{"compound": "Ru(0001), with a quarter layer of O in hcp hollows (2×2)", "system": "reacted SiH3(NMe2) (split into C2H7NSi (on Ru) and 2 × H (on Ru)), coverage 0.99 per nm²", "method": "r²SCAN on r²SCAN+rVV10 geometries", "remark": "other products may be lower", "adsorbate-modified work function [eV]": 4.19}
{"compound": "Ir(111) (clean surface)", "system": "intact adsorbed CO, coverage 0.98 × 10¹⁴ cm⁻²", "method": "r²SCAN on r²SCAN+rVV10 geometries", "adsorbate-modified work function [eV]": 5.66}